Calculated properties

## gaseous AgH, name: silver monohydride
binary-encounter-Bethe (BEB) theory on G0W0 levels//ωB97X-D3(BJ) results
remark: not checked against measurements
peak total electron-impact ionization cross section: 6.37 Å²
electron energy at the peak of the ionization cross section: 79 eV

## bare W(110), band of the symmetric N-C stretch of CH3 bonded to N (one mode per cell) at the reacting site after the step SiMe3(NMe2) → SiMe3* + NMe2*, 1.1 nm² cell
rev-vdW-DF2 results
remark: not checked against measurements; the product may have lower forms
infrared intensity (per cell, field normal to the surface): 5.6 km/mol

## Ge (germanium), defect pair of F in an interstitial position and Si on a lattice site (F<sub>i</sub>–Si<sub>Ge</sub>), at the measured lattice, charge +1, C1 symmetry, local vibrational mode: the highest of 4, shared by the defect's Si and F
r2SCAN results
isotope shift of the harmonic wavenumber (³⁰Si in place of ²⁸Si at the defect's Si): -7.4 cm-1

## amorphous Ga-Zn mixed oxide with a molar Ga-to-Zn ratio of 5:1, Ga atom (neighbours O at 1.85, 1.89, 1.92, 1.93 and 2.14 Å; nearest metal Ga at 2.90 Å; 6.91 Å from the defect) at an O vacancy holding one H (charge 0; as H on metal; the missing O was bonded to 2 Ga and 1 Zn; nearest metals Ga at 1.6 Å, Zn at 2.1 Å, Ga at 2.8 Å, Ga at 3.1 Å and Ga at 3.2 Å)
HSE06 on r2SCAN geometries results
remark: a learned potential made the glass; this form is never the stable one in HSE06
net s spin on the atom (in its PAW sphere): 0.005 electrons
net p spin on the atom (in its PAW sphere): 0.004 electrons
net d spin on the atom (in its PAW sphere): 0.001 electrons

## α-Al2O3 in R-3c, Ga on Al's site next to Y on Al's site, in its lowest form at each charge
DD-r2SCAN results
remark: not checked against measurements
relaxation volume (charge 0): 15.9 Å³
slope of the formation energy with tensile biaxial strain in the (001) plane (charge 0): -552 meV/%
slope of the formation energy with tensile strain under uniaxial stress along [100] (charge 0): -195 meV/%

## β-Si<sub>3</sub>N<sub>4</sub>(0001) with surface densities of 6.0 nm⁻² for OH and 6.0 nm⁻² for NH, ordered monolayer of the silanetriol C11H27NO3Si (O-H* + R-Si(OH)3 → O-Si(OH)2R* + H2O, R = 11-aminoundecyl)
rev-vdW-DF2 results
remark: this kind of calculation missed its lab check; the silanes aren't cross-linked
packing density with the lowest energy per molecule (out of 2 and 4): 2.00 molecules/nm²

## interstitial oxygen near the interface between amorphous SiO<sub>2</sub> and monolayer MoS<sub>2</sub>, 0.1 Å into the monolayer MoS2 from interface 1, bonded to 1 S at charge 0, bonded to 1 S at charge -2
r2SCAN+rVV10 results
remark: one site in one model; includes a wider rearrangement of the stack; not converged with the cell's size; a charge may be bound only by the small cell; the same calculation in HSE06 missed its lab check
effective correlation energy U (charge -1): -0.03 eV

## the aqueous cleavage of the Si-O bond of Si(CH2CH2CF3)(OH)2-OSiH3 (a cluster model of a low-k film or a silane's monolayer) by HF, 3 further explicit waters, etchant at 1 mol/L, an alternative to the lowest path found, associative path
PBE0-D3(BJ)/SMD//B3LYP-D4 results
remark: this method missed its lab check
Gibbs energy barrier at 25 °C (largest rise from the reactants or any minimum reached first): 70.5 kJ/mol